{"formula": "hexagonal AgNi2In", "sg": "P63/mmc", "case": "on the lattice of MgNi2In", "xc": "r2SCAN+rVV10", "remark": "doubtful: the average over energy may be far from the value at the Fermi level itself, and can even change the other way", "density of states within about 0.2 eV of the Fermi level [states/eV per atom]": 0.612}